DFT results

With hybrid DFT (HSE06), we obtain for AlMo8 (I4/mmm) a formation energy per atom of 0.0 eV/atom.